FeB-type HfSi (Pnma), (100) surface, 10.3 Å film by r²SCAN => work function 2.71 eV